Calculated properties

Formula & Space group & Theory & Result \\
\hline
Ta4Pd3Au & Pm & r²SCAN & volume 16.8 Å³/atom \\
CuIrSe₄Sn & Imma, #74 & HSE06 & theoretical band gap 0.92 eV \\